Si(100)-(2×1), with one H on each dimer atom, band of the antisymmetric Hf-N stretch of N bonded to two C and Hf (mixed with the rock of CH3 bonded to C; skeletal bend at N bonded to two C and Hf; one mode per cell) at the reacting site after the step Si-H* + Hf(NEt2)4 → Si-Hf(NEt2)3* + HNEt2, 1.2 nm² cell | GGA-PBEsol (remark: not checked against measurements; the product may have lower forms; rough, from few k-points) | infrared intensity (per cell, summed over both in-plane directions) 18 km/mol
alpha-cristobalite SiO$_2$ (101) surface carrying 4.9 × 10¹⁴ single silanols/cm², band of the O-H stretch of OH bonded to Ta (3 modes per cell) at the reacting site before the step Ta-O-H* + HfCl4 → Ta-O-HfCl3* + HCl (earlier: TaCl5 binds at O-H and loses Cl as HCl, then H2O replaces the grafted group's Cl with OH, releasing HCl (four times)), 1.6 nm² cell | GGA-PBEsol (remark: not checked against measurements) | infrared intensity (per cell, field normal to the surface) 94 km/mol
bare Rh(111), band of the C-C stretch of CH bonded to two C and Rh (mixed with the bend of CH bonded to two C and Rh; the highest in wavenumber of 3 such; 2 modes per cell) at the reacting site after the step RuCp2 → Ru(C5H5)* + C5H5*, 1.0 nm² cell | r2SCAN+rVV10 (remark: not checked against measurements; the product may have lower forms) | infrared intensity (per cell, field normal to the surface) 0.0 km/mol
OH-terminated α-Al$_2$O$_3$(0001) with 15.3 bridging OH nm⁻², band of the bend of OH bonded to two Al (the higher in wavenumber of 2 such; 2 modes per cell) at the reacting site before the step O-SiMe3* + TiCl4 → O-TiCl3* + SiMe3Cl (earlier: SiMe3(NMe2) binds at O-H and loses NMe2 as HNMe2), 1.4 nm² cell | r2SCAN+rVV10 (remark: not checked against measurements) | infrared intensity (per cell, field normal to the surface) 99 km/mol
(2×1) reconstruction of clean Ge(001), band of the antisymmetric B-H stretch of BH2 bonded to two Ge (one mode per cell) at the reacting site after the step BH3(g) → BH2* + H* (at the two atoms of one dimer (bare Ge and bare Ge)), 2.6 nm² cell | r2SCAN+rVV10 (remark: not checked against measurements; other bonds also changed, which the equation doesn't show; the product may have lower forms) | infrared intensity (per cell, field normal to the surface) 0.0 km/mol
bare β-Si3N4(0001), band of the umbrella of CH3 bonded to N (mixed with the antisymmetric deformation of CH3 bonded to N; one mode per cell) at the reacting site after the step SiMe3(NMe2) → SiMe3* + NMe2*, 1.5 nm² cell | rev-vdW-DF2 (remark: not checked against measurements; the product may have lower forms) | infrared intensity (per cell, field normal to the surface) 2.5 km/mol
Si0.5Ge0.5(100)-(2×1), with one H on each dimer atom, band of the bend of GeH bonded to three Si (2 modes per cell) at the reacting site before the step Si-H* + Hf(NEtMe)4 → Si-Hf(NEtMe)3* + HNEtMe, 1.2 nm² cell | r2SCAN+rVV10 (remark: not checked against measurements; one random arrangement of the alloy) | infrared intensity (per cell, field normal to the surface) 0.4 km/mol
a-InGaZnO$_4$ surface at a coverage of 6.9 OH/nm², band of the antisymmetric Si-O stretch of O bonded to C and Si (mixed with the O-C stretch of CH2 bonded to C and O; skeletal bend at Si bonded to four O; one mode per cell) at the reacting site after the step O-H* + Si(OEt)4 → O-Si(OEt)3* + EtOH, 1.2 nm² cell | r2SCAN+rVV10 (remark: not checked against measurements; one small patch, and a learned potential made the glass; the product may have lower forms) | infrared intensity (per cell, field normal to the surface) 2.0 km/mol
pristine Ru(0001), band of the bend of CH bonded to two C and O (2 modes per cell) at the reacting site after the step AlMe2(OiPr) → AlMe(OiPr)* + Me*, 1.0 nm² cell | rev-vdW-DF2 (remark: not checked against measurements; the product may have lower forms) | infrared intensity (per cell, field normal to the surface) 3.6 km/mol
pristine Mo(110), band of the antisymmetric deformation of CH3 bonded to N (the lower in wavenumber of 2 such; 2 modes per cell) at the reacting site before the step NMe2* + H* → HNMe2 (earlier: HNMe2 dissociates at a bond to H), 1.1 nm² cell | r2SCAN+rVV10 (remark: not checked against measurements) | infrared intensity (per cell, field normal to the surface) 0.0 km/mol
one-third dissociated H$_2$S monolayer on zinc-blende ZnS(110) (one molecule per surface Zn, fragments SH and H), band of the wag of SH2 bonded to Zn (mixed with the rock of SH2 bonded to Zn; the higher in wavenumber of 2 such; one mode per cell) at the reacting site after the step S-H* + SiMe3(NMe2) → S-SiMe3* + HNMe2, 1.2 nm² cell | GGA-PBEsol (remark: not checked against measurements; the product may have lower forms) | infrared intensity (per cell, field normal to the surface) 0.3 km/mol
bare W(110), band of the W-O stretch of O bonded to Mo and three W (mixed with the Mo-O stretch of O bonded to Mo and three W; the highest in wavenumber of 3 such; one mode per cell) at the reacting site after the step MoO2Cl* → MoO2* + Cl* (earlier: MoO2Cl2 dissociates at its bond to Cl), 1.1 nm² cell | r2SCAN+rVV10 (remark: not checked against measurements; other bonds also changed, which the equation doesn't show; the product may have lower forms) | infrared intensity (per cell, field normal to the surface) 1.5 km/mol
hydroxylated monoclinic HfO$_2$(001) (bridging OH density 7.6 nm⁻²), band of the bend of OH bonded to two Hf (the highest in wavenumber of 5 such; 3 modes per cell) at the reacting site before the step O-H* + HfCl4 → O-HfCl3* + HCl, 1.1 nm² cell | GGA-PBEsol (remark: not checked against measurements) | infrared intensity (per cell, field normal to the surface) 2.1 km/mol
AlN(10$\bar{1}$0) with OH and H coadsorbed one per site on all first-layer Al and N atoms respectively, band of the antisymmetric Hf-N stretch of N bonded to two C and Hf (mixed with the rock of CH3 bonded to N; skeletal bend at N bonded to two C and Hf; 2 modes per cell) at the reacting site after the step O-H* + Hf(NMe2)4 → O-Hf(NMe2)3* + HNMe2, 0.9 nm² cell | rev-vdW-DF2 (remark: not checked against measurements; the product may have lower forms) | infrared intensity (per cell, field normal to the surface) 2.5 km/mol
Ir(111), with a quarter layer of O in fcc hollows (2×2), band of the bend of CH bonded to two C and Ru (mixed with the C-C stretch of CH bonded to two C and Ru; the 2nd highest in wavenumber of 6 such; one mode per cell) at the reacting site after the step Ru(EtCp)2 → C14H17Ru* + H* (Ru(EtCp)2 dissociates at a C-H bond of an ethyl's CH3), 1.0 nm² cell | GGA-PBEsol (remark: not checked against measurements; the product may have lower forms) | infrared intensity (per cell, field normal to the surface) 0.3 km/mol